DFT results

## reaction Ru(Me-amd)2(CO)2(g) + 10 N2O(g) → Ru(s) + 6 CO2(g) + 4 HCN(g) + 7 H2(g) + 10 N2(g), Me-amd: N,N'-dimethylacetamidinate
rev-vdW-DF2 results
remark: this method missed its lab check, putting depositions too far uphill
reaction energy (electronic): -15.42 eV
reaction free energy ΔG(T = 200 °C, pi = 1 bar for each gas): -28.00 eV
reaction free energy ΔG(T = 300 °C, pi = 1 bar for each gas): -30.17 eV
reaction free energy ΔG(T = 400 °C, pi = 1 bar for each gas): -32.37 eV